Calculated properties

Task: estimate the r²SCAN result for ScInTeSe (Pm, #6) (SL with (m, n) = (1, 1)).
Answer: average distance from Sc to its 6 nearest neighbors 2.926 Å and average distance from In to its 6 nearest neighbors 3.081 Å